Task: estimate the transition-state theory on rev-vdW-DF2//r²SCAN+rVV10 (no better than guessing on published processes) result for the initial uptake of HfCl4 after the inhibitor 3-hexyne (100 Pa; a full layer wherever it stays) on bare Cu(111) versus amorphous HfO2 with 6.7 OH per nm² (precursor at 10 Pa) (remark: this method missed its lab check on sticking probabilities; first steps on ideal surfaces, not a film's selectivity; one patch of a glass that a learned potential made; the limits are for a further step that takes 1 s or no time; this approach missed its lab check on selectivity; uptake on Cu(111) is rough; uptake on HfO2 may be too high).
Answer: lower limit of log10 of the uptake-rate ratio Cu(111)/HfO₂ at 150 °C -8.8, lower limit of log10 of the uptake-rate ratio Cu(111)/HfO₂ at 250 °C -13.7, lower limit of log10 of the uptake-rate ratio Cu(111)/HfO₂ at 350 °C -11.1, upper limit of log10(R_Cu(111)/R_HfO₂) for uptake at 150 °C 0.0, upper limit of log10(R_Cu(111)/R_HfO₂) for uptake at 250 °C -2.5 and upper limit of log10(R_Cu(111)/R_HfO₂) for uptake at 350 °C -0.1